{"formula": "orthorhombic GeSnSe₄", "sg": "No. 74", "xc": "GGA-PBEsol", "lowest optical phonon at the zone centre (negative if imaginary) [cm⁻¹]": 36.80}
{"formula": "beta-NiZn", "sg": "Pm-3m", "case": "-2.4% uniaxial strain along [001]", "xc": "MACE-MPA-0 (machine-learned potential)", "lowest optical phonon at the zone centre (negative if imaginary) [cm⁻¹]": 209.2}
{"formula": "3R-MoSSe", "case": "[112̄0] axis strained by +3%, remaining dimensions unchanged", "xc": "SevenNet-l3i5+D3(BJ) (machine-learned potential)", "lowest optical phonon at the zone centre (negative if imaginary) [cm⁻¹]": 168.7}
{"formula": "montroydite (HgO)", "sg": "No. 62", "experiment": "refractive index 2.5 (montroydite, orthorhombic, at 589 nm, single value)", "xc": "PBE+D3(BJ)", "lowest optical phonon at the zone centre (negative if imaginary) [cm⁻¹]": 35.39, "mean electronic relative permittivity": 6.156, "long-wavelength refractive index (mean over directions)": 2.481}
{"formula": "tetragonal Cu₂SiO₄", "sg": "No. 141", "xc": "SevenNet-l3i5 (machine-learned potential)", "lowest optical phonon at the zone centre (negative if imaginary) [cm⁻¹]": 85.90}
{"formula": "orthorhombic IrCo₂Ni", "sg": "No. 25", "xc": "PET-OMat-S (machine-learned potential)", "lowest optical phonon at the zone centre (negative if imaginary) [cm⁻¹]": 119.4}
{"formula": "trigonal Cs₂PtC₂", "sg": "No. 164", "xc": "AM05", "lowest optical phonon at the zone centre (negative if imaginary) [cm⁻¹]": 24.80}
{"formula": "monoclinic Cd₂Hg₂Se₃Te", "sg": "No. 6", "xc": "Stillinger-Weber (force field)", "lowest optical phonon at the zone centre (negative if imaginary) [cm⁻¹]": 47.84}
{"formula": "delafossite CuInO₂", "case": "-1.6% equibiaxial strain in (112̄0)", "xc": "PBEsol+D3", "lowest optical phonon at the zone centre (negative if imaginary) [cm⁻¹]": 112.0}
{"formula": "orthorhombic GeSi₃", "sg": "No. 31", "xc": "GGA-PBEsol", "lowest optical phonon at the zone centre (negative if imaginary) [cm⁻¹]": 96.01}
{"formula": "2H-GaAgO2", "sg": "P63/mmc", "xc": "r²SCAN", "lowest optical phonon at the zone centre (negative if imaginary) [cm⁻¹]": 33.06, "mean electronic relative permittivity": 5.576, "long-wavelength refractive index (mean over directions)": 2.361}
{"formula": "Mg2HfTiO6", "sg": "P4/mmm", "xc": "GGA-PBEsol", "lowest optical phonon at the zone centre (negative if imaginary) [cm⁻¹]": -282.1}
{"formula": "tetragonal Na₂CaOF₂", "sg": "No. 123", "case": "-1% equibiaxial strain in (001)", "xc": "GGA-PBEsol", "lowest optical phonon at the zone centre (negative if imaginary) [cm⁻¹]": 106.6, "mean electronic relative permittivity": 2.321, "long-wavelength refractive index (mean over directions)": 1.523, "birefringence (extraordinary less ordinary index)": 0.053}
{"formula": "GeSiO4", "sg": "Cmmm", "case": "+0.5% biaxial strain in the (100) plane", "xc": "GGA-PBE", "lowest optical phonon at the zone centre (negative if imaginary) [cm⁻¹]": 187.0, "mean electronic relative permittivity": 3.979}
{"formula": "BaSi6N8", "sg": "Imm2", "xc": "GGA-PBEsol", "lowest optical phonon at the zone centre (negative if imaginary) [cm⁻¹]": 90.72, "mean electronic relative permittivity": 4.815, "long-wavelength refractive index (mean over directions)": 2.194}
{"formula": "rhombohedral ScIn₃O₆", "sg": "No. 146", "xc": "LDA", "lowest optical phonon at the zone centre (negative if imaginary) [cm⁻¹]": 137.1}
{"formula": "tetragonal RuNiSi₂", "sg": "No. 123", "xc": "GGA-PBE", "lowest optical phonon at the zone centre (negative if imaginary) [cm⁻¹]": 117.2}
{"formula": "NbReS₄", "case": "ultrathin sheet, in-plane strain: +4.8%, biaxial", "xc": "SevenNet-0 (machine-learned potential)", "lowest optical phonon at the zone centre (negative if imaginary) [cm⁻¹]": 69.23}
{"formula": "cubic Ba2BiTaO6", "sg": "Fm-3m", "xc": "GGA-PBE", "lowest optical phonon at the zone centre (negative if imaginary) [cm⁻¹]": -135.6}
{"formula": "trigonal KAgBr₂", "sg": "No. 164", "case": "-0.75% equibiaxial strain in (0001)", "xc": "GGA-PBEsol", "lowest optical phonon at the zone centre (negative if imaginary) [cm⁻¹]": 64.28, "mean electronic relative permittivity": 3.879, "long-wavelength refractive index (mean over directions)": 1.970, "birefringence (extraordinary less ordinary index)": -0.093}
{"formula": "hexagonal Co₄InGa", "sg": "No. 187", "xc": "MACE-MPA-0 (machine-learned potential)", "lowest optical phonon at the zone centre (negative if imaginary) [cm⁻¹]": -108.3}
{"formula": "tetragonal Hf₅CN₄", "sg": "No. 87", "xc": "PET-OMat-S (machine-learned potential)", "lowest optical phonon at the zone centre (negative if imaginary) [cm⁻¹]": 118.9}
{"formula": "Li2NbSe2", "sg": "P-4m2", "case": "on the lattice of Li2CrSe2", "xc": "WC", "lowest optical phonon at the zone centre (negative if imaginary) [cm⁻¹]": 69.89}
{"formula": "orthorhombic FePt₂Ni₂", "sg": "No. 44", "xc": "EAM (force field)", "lowest optical phonon at the zone centre (negative if imaginary) [cm⁻¹]": 65.74}
{"formula": "rock-salt CsBr", "sg": "Fm-3m", "case": "-3% biaxial strain in the (001) plane", "xc": "PBEsol+D3(BJ)", "lowest optical phonon at the zone centre (negative if imaginary) [cm⁻¹]": 80.13}
{"formula": "cubic double perovskite Cs₂AgInBr₆", "case": "under an applied pressure of 3 GPa", "xc": "GGA-PBE", "lowest optical phonon at the zone centre (negative if imaginary) [cm⁻¹]": 11.69}
{"formula": "anatase (TiO₂)", "case": "-2% equibiaxial strain in (001)", "experiment": "unstrained TiO2 (anatase, I41/amd): electronic permittivity 6.25 (at 600 nm), refractive index 2.6 (at 589 nm, single listed index), size of the birefringence 0.073 (at 589 nm, uniaxial negative)", "xc": "r2SCAN+D3(BJ)", "lowest optical phonon at the zone centre (negative if imaginary) [cm⁻¹]": 157.2, "mean electronic relative permittivity": 5.937, "long-wavelength refractive index (mean over directions)": 2.437, "birefringence (extraordinary less ordinary index)": -0.114}
{"formula": "3C-SiC", "case": "uniaxially strained by +1% along [001]", "xc": "GGA-PBE", "lowest optical phonon at the zone centre (negative if imaginary) [cm⁻¹]": 770.3}
{"formula": "MgBi", "sg": "P-6m2", "case": "-2% biaxial strain in the (0001) plane", "xc": "LDA", "lowest optical phonon at the zone centre (negative if imaginary) [cm⁻¹]": 109.5}
{"formula": "PtHg3Se3Te", "sg": "P4/mmm", "xc": "PET-MAD-S 1.6 (machine-learned potential)", "lowest optical phonon at the zone centre (negative if imaginary) [cm⁻¹]": -85.44}
{"formula": "ZrPdAuIn", "sg": "P4mm", "xc": "PET-OMat-S (machine-learned potential)", "lowest optical phonon at the zone centre (negative if imaginary) [cm⁻¹]": 60.92}
{"formula": "trigonal W₃FeB₈", "sg": "No. 156", "xc": "SevenNet-l3i5 (machine-learned potential)", "lowest optical phonon at the zone centre (negative if imaginary) [cm⁻¹]": 55.04}